First-principles data

Crystal	Symmetry	Case	Theory	Remark	Result
RbMnNpS4	P21/m	-	r2SCAN+rVV10	-	electrons per atom (filled shells, Rb 4p) 6.0; band centre from the Fermi level (filled shells, Rb 4p) -10.68 eV; electrons per atom (filled shells, Mn 3d) 5.3; band centre from the Fermi level (filled shells, Mn 3d) -3.15 eV; electrons per atom (filled shells, Np 6d) 2.3; electrons per atom (filled shells, Np 5f) 4.0
tetragonal CuSr2O2F2	I4/mmm	-	r2SCAN shifted to the HSE06 gap	-	refractive index at 589 nm (across c) 2.37; refractive index at 589 nm (along c) 1.67
FeIr4Zn2Ge	P4/mmm	-	DFT-r2SCAN	-	interband ε2 (3 eV) 20; interband ε2 (5 eV) 7.7
rhombohedral Au4KRb2Cs	R-3m	-	r2SCAN shifted to the HSE06 gap	-	refractive index at long wavelengths 2.56; electronic permittivity 6.53; refractive index at 589 nm 3.34; birefringence at long wavelengths 0.007; birefringence at 589 nm 0.017; onset of direct absorption at 1 per μm 1.74 eV
Tl2CuAuSe4	I-4	-	r2SCAN+rVV10	-	absorption of a small sphere in water (400 to 700 nm) 17 μm²/μm³; absorption of a small sphere in water (700 to 1350 nm) 7.5 μm²/μm³
tetragonal MnMoLaSi2	I-4m2	-	DFT-r2SCAN	-	mean Bader basin volume (La) 21.0 Å³; mean Bader basin volume (Mo) 18.5 Å³; mean Bader basin volume (Mn) 13.7 Å³; mean Bader basin volume (Si) 20.1 Å³
tetragonal Sn2GaMgSr	I-4m2	-	DFT-r2SCAN	-	wavelength (dip in reflectance) 450 nm; reflectance (dip in reflectance) 54 %
rhombohedral NbTi4C3N2	R-3m	-	DFT-r2SCAN	-	mean Bader charge (Ti) 1.84 e; mean Bader charge (Nb) 1.81 e; mean Bader charge (C) -1.88 e; mean Bader charge (N) -1.76 e
KTiS2	R3m	-	DFT-r2SCAN	-	absorption of a small sphere in water (400 to 700 nm) 3.5 μm²/μm³; absorption of a small sphere in water (700 to 1350 nm) 11 μm²/μm³
orthorhombic Ga3Y3Si2	Cmcm	-	DFT-r2SCAN	metallic, and in good metals electrons carry most of the heat	bulk over shear modulus 1.64; longitudinal sound speed 5.30 km/s; transverse sound speed 3.07 km/s; mean sound speed 3.41 km/s; Debye temperature 369 K; minimum lattice thermal conductivity 0.84 W/(m K)
triclinic Ga3FeLa4O12	P-1	-	r2SCAN+U	-	energy above hull 6 meV/atom; density 7.04 g/cm³
orthorhombic Sn4Ag4Nd3	Immm	119Sn Mössbauer spectroscopy	DFT-r2SCAN	-	mean isomer shift against CaSnO3 or SnO2 1.77 mm/s